Simulation summary

Crystal & System & Method & Remark & Mean distance from O to 3 In neighbours (for the defect's O, 64-site cell, one k-point) [Å] & Net spin moment [μB] \\
\hline
InP & O–vacancy defect pair (O_P–V_In), C3v-symmetric defect, net charge -2 & r2SCAN & the cell may be too small & 2.188 & 0 \\